Calculated properties

Compound; Symmetry; Theory; Relative change in magnetic moment per unit volumetric strain, (dM/M)/(dV/V); Incompressibility K [GPa]
NiRh4CuAl2; P4/mmm; DFT (r2SCAN); 0.95; 216
GaZn3Sc3; No. 44; DFT (r2SCAN); -1.07; 80.5